Task: estimate the optB88-vdW//rev-vdW-DF2 result for Ru(dmbd)(CO)3 adsorbed on Ru(10-15) (dmbd: 2,3-dimethylbutadiene) (remark: the same calculation in rev-vdW-DF2 missed its lab check on binding energies).
Answer: harmonic free energy of adsorption at 10 Pa (200 °C) -3.18 eV, harmonic free energy of adsorption at 10 Pa (300 °C) -2.86 eV and harmonic free energy of adsorption at 10 Pa (400 °C) -2.54 eV

Q: What does r2SCAN+rVV10//rev-vdW-DF2 give for AlH(N(CH3)2)2 adsorbed on Al-terminated Ni2Al3(10-11) (remark: the same calculation in rev-vdW-DF2 missed its lab check on binding energies)?
A: The harmonic free energy of adsorption at 10 Pa (200 °C) is -1.86 eV, the harmonic free energy of adsorption at 10 Pa (300 °C) is -1.54 eV and the harmonic free energy of adsorption at 10 Pa (400 °C) is -1.23 eV.

Task: estimate the optB88-vdW//rev-vdW-DF2 result for IrCp(CO)2 adsorbed on Ir(100) (remark: the same calculation in rev-vdW-DF2 missed its lab check on binding energies; an adsorbate's ring lies on the surface, and has nearly left its metal).
Answer: harmonic free energy of adsorption at 10 Pa (200 °C) -3.07 eV, harmonic free energy of adsorption at 10 Pa (300 °C) -2.76 eV and harmonic free energy of adsorption at 10 Pa (400 °C) -2.46 eV

Task: estimate the optB88-vdW//rev-vdW-DF2 result for cyclo[CH(SiCl3)CHCHCHCH]* on Si/Ti-terminated C54-type TiSi2 (131) (cell axes a < b < c) (remark: the same calculation in rev-vdW-DF2 missed its lab check on binding energies; some starts fell apart, so it may be short-lived).
Answer: harmonic free energy of adsorption at 10 Pa (200 °C) -0.46 eV, harmonic free energy of adsorption at 10 Pa (300 °C) -0.16 eV and harmonic free energy of adsorption at 10 Pa (400 °C) 0.14 eV